DFT results

Within r2SCAN+rVV10, Al2InTlTe4 in I422, tetragonal is found to have a heat of formation of -0.50 eV atom⁻¹.